Calculated properties

1. MgHgSi2As3P (P1): GGA-PBEsol energy of formation -0.2 eV/atom
2. Ba2SrMoO6 (Fm-3m): HSE energy of formation -2.7 eV/atom